Computed values

1. VW (Imma): r²SCAN heat of formation -0.1 eV atom⁻¹
2. Hg (Fm-3m, No. 225), (001) slab: r2SCAN+rVV10 work function 4.6 eV; vs experiment: Hg (solid): work function 4.49 eV (bulk, stated for liquid or solid)
3. RhY8Se7 (Cmmm, No. 65): r²SCAN atomic volume 24 Å3/atom
4. CuRuNi2La8 (Pm, No. 6): r2SCAN+rVV10 elastic shear modulus 14 GPa, E 39 GPa
5. SnPbPt6 (Fm-3m, No. 225): r²SCAN magnetic moment 0.0 μB/atom
6. Zn4Co7Si (Immm, No. 71): r²SCAN maximum local magnetic moment 2.23 Bohr magnetons, volume magnetization μ0M 0.00 T, abs(P(EF)) 0.00 %, energy of the lowest non-ferromagnetic order relative to the ferromagnetic state -21 meV per magnetic atom
7. VY6O12 (R-3, No. 148): r²SCAN maximum local magnetic moment 0.16 Bohr magnetons, volume magnetization μ0M 0.05 T, abs(P(EF)) 100 %, energy of the lowest non-ferromagnetic order relative to the ferromagnetic state 13 meV per magnetic atom
8. TiCoGa5 (P4/mmm), (112) surface, no spin: r2SCAN+rVV10 work function 4.7 eV
9. Li2Ni2S3O12 (Cc, No. 9): r2SCAN+U atomic volume 11 Å3/atom
10. GaCuFe8 (P4/mmm, No. 123): r²SCAN heat of formation 0.0 eV atom⁻¹
11. CsSc5Hf2S12 (C2/m): r2SCAN+rVV10 heat of formation -2.1 eV atom⁻¹
12. FeB3 (C2/m, No. 12): r²SCAN atomic volume 7 Å3/atom
13. PbS (P-6m2): rev-vdW-DF2 heat of formation -0.6 eV atom⁻¹; vs experiment: PbS (Fm-3m): formation enthalpy -100 kJ/mol (298 K)
14. TcGa6InSi8O28 (P1, No. 1): r²SCAN magnetic moment 0.1 μB/atom
15. LuTaOs2 (Fm-3m): r2SCAN+rVV10 atomic volume 17 Å3/atom
16. NaBC (P-6m2, No. 187): r²SCAN elastic shear modulus 118 GPa, E 278 GPa